Relaxed structures from a DFT study of an O vacancy near the interface of monoclinic ZrO2(001) on amorphous SiO2

They can include metastable forms and reference structures, such as a clean host or a free molecule. Learned potentials proposed many of the starting structures, and made any amorphous part.

A periodic cell (O177Si39Zr50, charge +1, net moment 1 μB), relaxed in r2SCAN:
266
Lattice="11.5549 0 0 0.1303 11.6515 0 0 0 26.6745" pbc="T T T"
O 10 10.739 0.021
O 3.481 11.572 0.03
O 3.159 8.703 0.118
O 10.958 1.584 0.238
O 0.494 4.157 0.236
O 0.932 9.602 0.246
O 6.655 4.28 0.326
O 1.284 6.956 0.265
O 9.478 5.831 0.41
O 7.519 0.378 0.569
Zr 5.809 11.502 0.678
O 5.451 6.979 1.142
Zr 3.509 6.797 1.192
Zr 5.187 3.4 1.343
Zr 9.254 0.818 1.403
Zr 10.812 9.303 1.364
Zr 8.171 4.601 1.47
Zr 2.571 10.225 1.546
Zr 1.059 2.284 1.604
Zr 0.177 5.724 1.606
O 3.75 4.753 1.758
Zr 6.912 8.061 1.77
O 1.307 0.281 1.898
O 8.628 2.721 1.863
O 6.067 9.867 1.938
O 10.9 7.458 2.19
O 5.567 1.596 2.388
O 10.267 10.928 2.537
O 7.821 6.317 2.618
O 2.851 2.449 2.706
O 0.807 4.013 2.704
O 3.325 8.528 2.662
O 8.797 8.789 2.74
O 4.036 11.108 2.718
O 1.917 6.282 2.758
O 11.063 1.771 2.899
O 6.536 4.086 2.879
O 10.173 5.123 3.043
O 0.997 9.636 2.965
O 8.155 0.566 3.252
O 6.01 7.751 3.637
Zr 2.747 4.424 3.717
Zr 7.213 2.296 3.795
Zr 9.557 7.075 3.798
Zr 4.923 9.492 3.831
Zr 0.401 11.635 3.788
Zr 3.984 1.18 3.957
Zr 8.74 10.436 4.148
Zr 10.909 3.463 4.22
Zr 1.81 7.956 4.175
Zr 6.378 5.8 4.257
O 4.378 5.441 4.49
O 6.743 10.162 4.533
O 2.008 0.617 4.556
O 8.933 3.025 4.62
O 11.353 7.514 4.686
O 5.875 1.361 5.082
O 10.621 10.662 5.114
O 1.269 3.67 5.159
O 8.29 6.024 5.214
O 3.675 8.351 5.207
O 11.289 1.496 5.439
O 9.064 8.492 5.429
O 4.435 10.866 5.379
O 6.67 3.854 5.455
O 2.093 6.173 5.454
O 3.564 2.369 5.683
O 1.364 9.229 5.788
O 8.345 11.516 5.944
O 10.55 4.567 5.952
O 5.998 6.677 6.128
Zr 1.613 1.782 6.361
Zr 3.952 6.433 6.438
Zr 10.965 8.716 6.41
Zr 6.339 11.095 6.374
Zr 8.533 4.121 6.45
Zr 5.328 2.814 6.729
Zr 9.982 0.458 6.786
Zr 0.776 5.149 6.828
Zr 3.129 9.779 6.781
Zr 7.767 7.44 6.869
O 4.432 4.614 7.214
O 6.796 9.237 7.157
O 2.264 11.624 7.17
O 9.113 2.328 7.253
O 11.482 6.984 7.344
O 6.228 1.115 7.7
O 10.957 10.398 7.702
O 1.631 3.426 7.756
O 4.01 8.066 7.811
O 8.628 5.729 7.862
O 0.124 1.3 8.038
O 4.829 10.622 7.983
O 7.06 3.666 8.061
O 2.473 5.971 8.092
O 9.439 8.273 8.085
O 4.165 2.408 8.468
O 1.935 9.36 8.473
O 8.845 0.101 8.557
O 11.194 4.762 8.655
O 6.696 7.115 8.75
Zr 7.968 1.919 8.989
Zr 3.335 4.258 9.037
Zr 5.703 8.908 9.018
Zr 1.107 11.224 8.974
Zr 10.314 6.602 9.162
Zr 4.709 0.633 9.337
Zr 0.136 2.949 9.438
Zr 9.445 9.939 9.415
Zr 7.142 5.279 9.517
Zr 2.497 7.646 9.504
O 2.731 0.192 9.797
O 7.448 9.62 9.79
O 5.127 4.898 9.938
O 9.709 2.426 9.989
O 0.539 7.149 10.022
O 6.603 0.877 10.308
O 11.328 10.242 10.271
O 2.011 3.224 10.358
O 4.429 7.822 10.439
O 9.01 5.472 10.508
O 0.47 1.019 10.639
O 7.4 3.339 10.613
O 5.181 10.333 10.583
O 2.854 5.667 10.689
O 9.77 8.027 10.774
O 4.321 1.712 11.089
O 2.111 8.991 11.123
O 9.016 11.094 11.186
O 11.321 3.939 11.316
Zr 2.315 1.232 11.635
O 6.728 6.192 11.57
Zr 9.274 3.665 11.697
Zr 4.725 5.978 11.712
Zr 7.11 10.563 11.687
Zr 0.107 8.377 11.784
Zr 10.671 0.03 11.917
Zr 6.156 2.243 11.863
Zr 3.863 9.576 11.966
Zr 1.561 4.658 12.082
Zr 8.466 7.095 12.432
O 7.592 8.846 12.434
O 3.066 11.274 12.463
O 5.018 3.891 12.588
O 1.48 7.008 12.639
O 11.022 9.954 12.772
O 9.678 1.696 12.932
O 2.545 2.94 12.932
O 7.243 0.714 12.957
O 7.638 3.124 13.143
O 4.023 7.805 13.063
O 0.671 0.638 13.249
O 9.445 4.978 13.188
O 10.551 7.146 13.214
O 5.502 10.62 13.155
O 3.295 5.478 13.34
Si 4.007 3.119 13.626
O 4.751 1.597 13.664
Si 8.267 1.75 13.748
O 0.489 4.873 13.695
Si 2.733 6.974 13.654
Si 10.687 5.673 13.982
Si 5.022 0.052 14.306
O 1.577 9.877 14.311
O 8.091 6.954 14.398
Si 0.81 11.344 14.554
O 3.92 3.557 15.131
O 2.329 7.469 15.141
O 3.925 11.083 15.115
O 10.862 11.053 15.147
O 8.187 1.705 15.369
O 6.111 0.273 15.463
O 10.554 5.53 15.575
Si 1.611 8.853 15.593
O 9.04 9.084 15.603
O 1.513 0.367 15.79
Si 8.237 7.671 15.823
O 11.618 8.662 15.991
Si 10.421 9.772 16.059
Si 6.877 1.39 16.328
O 6.771 7.914 16.436
Si 2.917 11.179 16.36
O 5.983 2.741 16.565
Si 4.592 3.599 16.588
O 2.439 9.662 16.741
O 4.744 5.174 16.905
O 8.969 6.828 17.028
Si 10.275 5.885 17.115
O 3.476 0.291 17.592
O 3.482 2.96 17.564
O 4.547 7.757 17.649
O 10.277 10.294 17.562
O 11.511 6.71 17.749
O 7.22 0.723 17.758
Si 6.072 8.325 17.819
O 2.483 6.118 18.033
Si 4.082 6.226 17.958
O 6.353 9.905 17.96
O 10.129 4.575 18.098
Si 3.095 1.648 18.405
O 1.519 1.58 18.713
Si 1.107 6.399 18.828
Si 7.075 11.11 18.765
Si 10.114 10.588 19.124
O 6.604 7.625 19.201
O 4.705 5.784 19.383
O 8.517 10.723 19.42
O 10.813 0.275 19.472
Si 10.786 4.274 19.577
O 4.016 1.71 19.717
O 0.621 5.109 19.683
Si 0.379 1.367 19.846
O 1.281 7.665 19.8
O 11.119 2.747 19.941
O 6.003 11.447 19.923
O 10.789 9.385 19.983
O 7.2 5.231 20.108
Si 6.048 6.366 20.053
O 1.782 10.124 20.457
Si 0.675 8.929 20.573
Si 4.836 0.741 20.706
O 9.736 4.737 20.712
O 1.174 0.917 21.212
Si 8.264 4.92 21.291
O 3.812 11.558 21.513
O 5.807 1.656 21.605
O 5.576 6.735 21.574
Si 2.212 11.249 21.555
O 7.74 3.568 22.072
O 5.194 4.132 22.14
O 0.484 8.564 22.148
O 8.288 6.26 22.229
Si 6.271 2.95 22.421
Si 5.203 5.65 22.712
O 1.819 10.621 23.011
O 3.769 5.899 23.382
Si 0.844 9.394 23.485
Si 7.638 6.7 23.64
O 6.365 5.718 23.863
O 7.025 8.194 23.93
O 6.16 2.448 23.976
O 11.043 9.88 24.205
O 3.667 1.389 24.489
O 10.051 0.579 24.625
O 1.894 4.635 24.648
O 1.585 8.426 24.567
O 0.091 2.736 24.669
O 8.879 6.506 24.667
O 8.474 10.136 24.669
Si 3.412 5.207 24.793
Si 4.894 2.399 24.957
O 4.321 3.897 25.148
Si 9.93 10.664 25.059
O 1.135 0.405 25.233
Si 7.273 9.195 25.188
Si 11.297 1.292 25.335
Si 2.626 0.902 25.643
Si 1.132 3.59 25.552
O 6.124 10.078 25.867
O 3.583 6.218 25.976
Si 9.229 7.111 26.107
Si 1.69 8.335 26.163
O 2.147 2.411 26.326
O 10.38 8.165 26.317
O 7.842 8.101 26.426
O 5.24 1.886 26.465

A periodic cell (O177Si39Zr50), relaxed in r2SCAN:
266
Lattice="11.5549 0 0 0.1303 11.6515 0 0 0 26.6745" pbc="T T T"
O 3.44 11.431 0.039
O 10.569 1.919 0.142
O 0.595 4.156 0.118
O 2.92 8.725 0.092
O 8.092 8.887 0.098
O 1.232 6.811 0.247
O 6.22 4.206 0.311
O 2.799 2.302 0.526
O 0.606 9.388 0.48
O 7.505 0.293 0.598
O 9.74 5.319 0.568
Zr 5.75 11.494 0.633
O 5.513 7.077 0.765
Zr 3.579 6.833 0.998
Zr 10.114 9.05 0.954
Zr 0.798 2.269 1.258
Zr 7.838 4.515 1.254
Zr 9.204 0.78 1.41
Zr 4.776 3.217 1.401
Zr 2.44 10.194 1.546
Zr 0.162 5.634 1.643
Zr 6.891 8.056 1.676
O 1.197 0.322 1.778
O 8.375 2.701 1.841
O 3.669 4.934 1.787
O 5.936 9.825 1.884
O 10.755 7.427 2.039
O 5.509 1.458 2.361
O 10.208 10.761 2.411
O 7.81 6.211 2.486
O 0.922 3.806 2.605
O 3.323 8.442 2.584
O 8.703 8.721 2.737
O 10.903 1.75 2.777
O 3.902 11.055 2.779
O 6.351 4.04 2.852
O 1.741 6.32 2.858
O 8.187 0.546 3.287
O 3.562 2.871 3.252
O 10.416 5.164 3.272
O 1.257 9.816 3.272
O 5.93 7.643 3.5
Zr 0.222 0.001 3.686
Zr 7.212 2.311 3.719
Zr 2.66 4.649 3.758
Zr 9.577 7.034 3.752
Zr 4.889 9.434 3.768
Zr 4.011 1.063 4.037
Zr 8.75 10.383 4.106
Zr 10.95 3.38 4.198
Zr 6.381 5.738 4.191
Zr 1.799 8.014 4.153
O 1.959 0.78 4.44
O 4.377 5.418 4.523
O 6.725 10.093 4.492
O 8.936 3.041 4.556
O 11.334 7.6 4.612
O 5.903 1.329 5.057
O 10.63 10.645 5.073
O 1.316 3.669 5.157
O 8.284 5.981 5.155
O 3.678 8.324 5.189
O 11.256 1.479 5.388
O 6.67 3.811 5.432
O 9.044 8.452 5.415
O 4.428 10.813 5.377
O 2.103 6.124 5.467
O 3.62 2.083 5.931
O 1.376 9.074 5.941
O 8.349 11.421 5.944
O 10.578 4.433 6.005
O 6.008 6.666 6.085
Zr 1.612 1.746 6.343
Zr 6.344 11.048 6.339
Zr 8.548 4.085 6.408
Zr 3.969 6.406 6.437
Zr 10.95 8.684 6.398
Zr 9.979 0.418 6.745
Zr 5.358 2.769 6.75
Zr 0.783 5.103 6.835
Zr 7.765 7.406 6.831
Zr 3.14 9.733 6.782
O 2.184 11.544 7.101
O 9.07 2.265 7.204
O 4.423 4.577 7.205
O 6.796 9.205 7.159
O 11.432 6.918 7.302
O 6.249 1.064 7.699
O 10.96 10.369 7.688
O 1.657 3.386 7.771
O 8.636 5.707 7.827
O 4.031 8.03 7.817
O 0.111 1.288 8.014
O 4.833 10.599 7.985
O 7.083 3.647 8.056
O 2.477 5.957 8.106
O 9.438 8.252 8.093
O 2.001 9.363 8.544
O 8.865 0.075 8.558
O 4.289 2.443 8.585
O 11.223 4.741 8.685
O 6.701 7.086 8.741
Zr 7.978 1.889 8.974
Zr 3.348 4.241 9.049
Zr 5.715 8.883 9.012
Zr 1.102 11.201 8.951
Zr 10.314 6.572 9.148
Zr 4.732 0.605 9.337
Zr 0.154 2.918 9.435
Zr 9.449 9.918 9.405
Zr 7.153 5.253 9.495
Zr 2.51 7.621 9.509
O 2.728 0.227 9.748
O 7.456 9.592 9.804
O 5.141 4.916 9.944
O 9.715 2.424 9.971
O 0.536 7.154 10
O 6.626 0.85 10.315
O 11.329 10.214 10.264
O 2.024 3.2 10.375
O 9.016 5.433 10.483
O 4.441 7.804 10.459
O 0.468 0.993 10.626
O 7.399 3.318 10.609
O 5.186 10.313 10.586
O 2.859 5.64 10.709
O 9.769 7.982 10.807
O 4.341 1.643 11.135
O 2.114 8.948 11.164
O 9.024 11.069 11.194
O 11.329 3.911 11.333
Zr 2.323 1.217 11.62
O 6.748 6.182 11.608
Zr 9.279 3.658 11.684
Zr 4.742 5.968 11.72
Zr 7.114 10.549 11.689
Zr 0.109 8.342 11.788
Zr 10.681 0.002 11.91
Zr 6.166 2.223 11.86
Zr 3.867 9.551 11.971
Zr 1.561 4.636 12.104
O 3.055 11.247 12.443
Zr 8.476 7.095 12.466
O 7.595 8.84 12.464
O 5.023 3.873 12.585
O 1.477 6.96 12.639
O 11.047 9.933 12.774
O 9.688 1.673 12.927
O 2.554 2.917 12.944
O 7.249 0.695 12.967
O 7.652 3.108 13.139
O 4.014 7.796 13.093
O 0.686 0.642 13.24
O 9.437 4.978 13.189
O 5.501 10.612 13.168
O 10.567 7.132 13.267
O 3.3 5.464 13.36
Si 4.017 3.107 13.631
O 4.771 1.593 13.698
Si 8.28 1.734 13.744
O 0.479 4.846 13.727
Si 2.724 6.956 13.665
Si 10.676 5.645 14.017
Si 5.039 0.046 14.321
O 1.578 9.887 14.329
O 8.146 6.998 14.46
Si 0.825 11.362 14.55
O 3.93 3.572 15.131
O 2.286 7.466 15.144
O 3.936 11.095 15.138
O 10.87 11.101 15.136
O 8.198 1.7 15.369
O 6.13 0.256 15.483
O 10.512 5.459 15.617
Si 1.6 8.863 15.607
O 9.039 9.184 15.649
O 1.521 0.375 15.798
Si 8.302 7.736 15.871
O 11.608 8.723 16.04
Si 10.431 9.855 16.092
Si 6.888 1.393 16.328
Si 2.919 11.182 16.374
O 6.843 7.936 16.516
O 5.989 2.742 16.552
Si 4.599 3.6 16.587
O 2.454 9.659 16.748
O 4.77 5.168 16.925
O 9.107 6.95 17.071
Si 10.344 5.917 17.152
O 3.443 0.292 17.627
O 3.486 2.957 17.559
O 10.314 10.425 17.584
O 0.134 6.654 17.669
O 4.616 7.758 17.71
O 7.224 0.766 17.779
Si 6.122 8.378 17.875
Si 4.197 6.215 18.029
O 6.347 9.969 17.986
O 2.609 6.094 18.203
O 10.125 4.711 18.257
Si 3.082 1.664 18.423
O 1.508 1.638 18.756
Si 7.076 11.166 18.8
Si 1.188 6.45 18.869
Si 10.129 10.69 19.152
O 6.674 7.747 19.278
O 4.928 5.767 19.397
O 8.526 10.781 19.441
O 10.792 0.39 19.54
O 4.005 1.735 19.73
Si 10.807 4.4 19.726
O 1.311 7.795 19.739
O 0.635 5.247 19.804
Si 0.385 1.46 19.914
O 11.159 2.861 20.025
O 10.825 9.488 19.996
O 6.012 11.504 19.969
Si 6.156 6.487 20.152
O 7.381 5.457 20.326
O 1.815 10.226 20.518
Si 0.715 9.023 20.577
Si 4.841 0.807 20.746
O 9.822 4.834 20.937
O 1.181 1.003 21.276
Si 8.35 5.014 21.541
O 3.692 0 21.595
O 5.81 1.77 21.594
O 5.557 6.888 21.614
Si 2.22 11.339 21.645
O 5.244 4.282 22.072
O 0.533 8.609 22.138
O 7.759 3.616 22.177
Si 6.245 3.062 22.435
O 8.362 6.221 22.644
Si 5.103 5.774 22.704
O 1.786 10.701 23.093
O 3.595 5.912 23.217
Si 0.793 9.45 23.496
O 6.039 2.576 23.974
O 6.125 5.879 23.962
Si 7.565 6.602 24.019
O 10.953 10.002 24.072
O 7.331 8.17 24.327
O 10.197 0.802 24.43
O 1.559 4.969 24.458
O 3.527 1.454 24.63
O 11.201 3.204 24.561
Si 3.144 5.262 24.64
O 1.37 8.468 24.647
O 8.428 10.488 24.552
Si 9.934 10.934 24.886
Si 4.769 2.493 24.951
O 4.01 3.918 24.976
Si 0.2 4.602 25.241
O 8.447 5.928 25.206
Si 11.144 1.77 25.281
Si 7.438 9.453 25.332
O 1.103 1.204 25.689
Si 9.967 6.113 25.796
O 3.489 6.268 25.804
O 6.087 10.222 25.755
Si 2.741 1.128 26.018
O 10.326 7.667 26.028
Si 1.423 8.283 26.251
O 5.232 1.879 26.401
O 10.072 10.891 26.504

A periodic cell (O177Si39Zr50, charge +1, net moment 1 μB), relaxed in r2SCAN:
266
Lattice="11.5549 0 0 0.1303 11.6515 0 0 0 26.6745" pbc="T T T"
O 3.439 11.416 0.039
O 0.643 4.151 0.122
O 2.904 8.698 0.106
O 8.119 8.873 0.105
O 10.572 1.933 0.153
O 1.177 6.787 0.191
O 6.194 4.195 0.31
O 2.794 2.29 0.531
O 9.765 5.277 0.502
O 0.595 9.369 0.486
O 7.5 0.288 0.603
O 5.542 7.069 0.749
Zr 5.741 11.49 0.652
Zr 3.621 6.837 0.998
Zr 10.117 9.116 1.014
Zr 0.801 2.226 1.292
Zr 7.792 4.494 1.269
Zr 9.187 0.789 1.42
Zr 4.748 3.198 1.407
Zr 2.443 10.174 1.56
Zr 0.188 5.649 1.66
Zr 6.899 8.062 1.695
O 1.198 0.304 1.787
O 8.372 2.697 1.838
O 3.664 4.937 1.78
O 5.944 9.824 1.897
O 10.711 7.407 1.985
O 5.501 1.45 2.362
O 10.206 10.753 2.407
O 7.822 6.206 2.463
O 0.92 3.793 2.6
O 3.333 8.428 2.588
O 10.903 1.731 2.788
O 1.734 6.321 2.849
O 8.703 8.724 2.754
O 3.903 11.044 2.78
O 6.348 4.033 2.851
O 3.555 2.865 3.249
O 10.416 5.161 3.249
O 8.189 0.543 3.291
O 1.254 9.804 3.27
O 5.931 7.633 3.497
Zr 7.209 2.306 3.74
Zr 0.358 11.645 3.715
Zr 2.659 4.643 3.768
Zr 9.573 7.025 3.762
Zr 4.89 9.432 3.784
Zr 4.011 1.055 4.052
Zr 8.738 10.382 4.136
Zr 10.949 3.378 4.208
Zr 6.377 5.732 4.206
Zr 1.805 8.01 4.173
O 1.96 0.772 4.441
O 4.375 5.409 4.522
O 6.722 10.083 4.504
O 8.936 3.038 4.552
O 11.331 7.604 4.588
O 5.903 1.325 5.06
O 8.284 5.98 5.145
O 10.628 10.645 5.076
O 1.318 3.67 5.155
O 3.683 8.325 5.197
O 11.261 1.479 5.393
O 6.672 3.807 5.431
O 9.045 8.449 5.42
O 4.428 10.816 5.379
O 2.103 6.127 5.461
O 3.62 2.081 5.927
O 1.374 9.071 5.939
O 10.576 4.436 5.995
O 8.345 11.417 5.954
O 6.007 6.658 6.085
Zr 1.612 1.744 6.36
Zr 8.547 4.082 6.42
Zr 10.947 8.681 6.407
Zr 6.338 11.043 6.361
Zr 3.967 6.402 6.45
Zr 9.98 0.419 6.763
Zr 5.356 2.768 6.764
Zr 0.782 5.101 6.845
Zr 7.764 7.404 6.844
Zr 3.139 9.731 6.799
O 2.183 11.542 7.1
O 9.069 2.265 7.205
O 4.424 4.575 7.206
O 6.792 9.2 7.161
O 11.432 6.917 7.294
O 6.245 1.058 7.704
O 10.959 10.361 7.689
O 1.654 3.38 7.77
O 8.633 5.701 7.824
O 4.03 8.022 7.822
O 0.11 1.282 8.017
O 4.83 10.593 7.988
O 7.079 3.641 8.058
O 2.474 5.95 8.106
O 9.437 8.246 8.093
O 1.999 9.36 8.545
O 8.87 0.075 8.563
O 4.284 2.44 8.583
O 11.222 4.739 8.678
O 6.703 7.084 8.742
Zr 7.977 1.887 8.987
Zr 5.713 8.879 9.027
Zr 1.101 11.198 8.963
Zr 3.349 4.239 9.061
Zr 10.312 6.57 9.157
Zr 4.729 0.603 9.35
Zr 0.151 2.918 9.445
Zr 9.449 9.912 9.417
Zr 7.149 5.25 9.508
Zr 2.511 7.617 9.525
O 2.725 0.228 9.747
O 7.454 9.596 9.801
O 5.138 4.91 9.948
O 9.713 2.425 9.97
O 0.536 7.146 10.002
O 6.625 0.851 10.32
O 11.332 10.213 10.268
O 2.022 3.203 10.375
O 9.018 5.434 10.482
O 4.446 7.803 10.463
O 0.465 0.993 10.629
O 7.399 3.317 10.614
O 5.185 10.314 10.591
O 2.861 5.643 10.715
O 9.769 7.987 10.802
O 4.338 1.647 11.133
O 2.118 8.941 11.167
O 9.025 11.065 11.198
O 11.328 3.91 11.333
Zr 2.319 1.216 11.627
O 6.747 6.172 11.604
Zr 9.278 3.653 11.694
Zr 4.741 5.962 11.735
Zr 7.113 10.55 11.697
Zr 0.111 8.338 11.796
Zr 10.682 0 11.921
Zr 6.164 2.222 11.87
Zr 3.873 9.547 11.983
Zr 1.558 4.638 12.115
O 3.056 11.243 12.437
Zr 8.474 7.092 12.468
O 7.581 8.832 12.453
O 5.021 3.874 12.593
O 1.478 6.957 12.649
O 11.047 9.927 12.776
O 9.688 1.676 12.926
O 2.552 2.917 12.941
O 7.253 0.694 12.972
O 7.651 3.106 13.143
O 4.02 7.783 13.094
O 0.692 0.644 13.237
O 9.432 4.977 13.19
O 5.503 10.614 13.173
O 10.566 7.127 13.259
O 3.296 5.458 13.373
Si 4.012 3.104 13.637
O 4.771 1.592 13.69
O 0.471 4.841 13.729
Si 2.726 6.953 13.677
Si 8.281 1.734 13.751
Si 10.671 5.645 14.021
Si 5.043 0.049 14.327
O 1.585 9.896 14.332
O 8.152 7 14.453
Si 0.833 11.371 14.555
O 3.908 3.546 15.141
O 3.938 11.099 15.139
O 10.876 11.111 15.132
O 2.294 7.477 15.152
O 8.203 1.704 15.374
O 6.132 0.268 15.486
O 10.507 5.465 15.619
Si 1.606 8.875 15.613
O 9.046 9.19 15.633
O 1.528 0.389 15.798
Si 8.305 7.746 15.862
O 11.613 8.733 16.04
Si 10.434 9.864 16.086
Si 6.889 1.407 16.332
Si 2.925 11.196 16.378
O 5.993 2.76 16.546
O 6.84 7.953 16.489
Si 4.6 3.611 16.585
O 2.455 9.674 16.755
O 4.76 5.19 16.884
O 9.104 6.964 17.068
Si 10.34 5.928 17.153
O 3.456 0.315 17.622
O 3.505 2.984 17.586
O 10.308 10.435 17.576
O 0.133 6.663 17.666
O 4.619 7.773 17.699
O 7.22 0.783 17.786
Si 6.125 8.392 17.852
Si 4.198 6.228 18.002
O 6.354 9.981 17.974
O 2.613 6.106 18.2
O 10.12 4.725 18.261
Si 3.091 1.68 18.428
O 1.516 1.648 18.754
Si 7.077 11.174 18.797
Si 1.191 6.459 18.862
Si 10.13 10.7 19.145
O 6.695 7.747 19.244
O 4.947 5.761 19.358
O 8.528 10.792 19.44
O 10.798 0.397 19.534
O 4.006 1.736 19.743
Si 10.814 4.407 19.721
O 1.313 7.801 19.738
O 0.641 5.255 19.8
Si 0.389 1.468 19.906
O 11.163 2.868 20.023
O 10.826 9.497 19.99
O 6.01 11.496 19.969
Si 6.173 6.487 20.105
O 7.393 5.455 20.305
O 1.817 10.232 20.519
Si 0.714 9.031 20.568
Si 4.844 0.801 20.747
O 9.834 4.837 20.944
O 1.183 1.012 21.273
Si 8.355 5.016 21.522
O 3.695 0.001 21.605
O 5.821 1.758 21.599
O 5.567 6.889 21.57
Si 2.221 11.348 21.64
O 5.237 4.273 22.047
O 0.528 8.619 22.134
O 7.756 3.631 22.179
Si 6.245 3.06 22.422
Si 5.101 5.775 22.644
O 8.36 6.233 22.627
O 1.781 10.716 23.093
O 3.602 5.927 23.184
Si 0.793 9.462 23.486
O 6.101 5.892 23.924
O 6.037 2.59 23.97
Si 7.528 6.624 23.966
O 10.953 10.009 24.075
O 7.327 8.177 24.332
O 10.181 0.807 24.434
O 1.6 4.973 24.407
O 3.517 1.464 24.63
O 11.224 3.185 24.562
Si 3.2 5.287 24.617
O 1.37 8.481 24.642
O 8.421 10.488 24.564
Si 4.771 2.492 24.947
Si 9.928 10.931 24.884
O 4.013 3.925 24.974
Si 0.363 4.473 25.249
O 8.39 5.916 25.176
Si 11.141 1.737 25.301
Si 7.44 9.452 25.348
O 1.102 1.192 25.697
O 3.485 6.289 25.792
O 6.087 10.204 25.785
Si 9.797 6.23 25.874
O 10.314 7.706 25.94
Si 2.747 1.115 26.02
Si 1.412 8.274 26.24
O 5.222 1.873 26.399
O 10.075 10.905 26.505
